At the r2SCAN level, rhombohedral aluminum metaphosphate [R32, #155] shows a clamped-ion permittivity ε∞ computed with the r2SCAN functional of 2.08.
According to r2SCAN, orthorhombic silver copper sulfide [Cmcm, #63] has a clamped-ion permittivity ε∞ computed with the r2SCAN functional of 10.24.
According to r2SCAN, Cs2TeI6 [Fm-3m] has a clamped-ion permittivity ε∞ computed with the r2SCAN functional of 5.22.
According to r2SCAN, trigonal Hf5Lu2Ba5O18 [P3, #143] has a clamped-ion permittivity ε∞ computed with the r2SCAN functional of 4.28.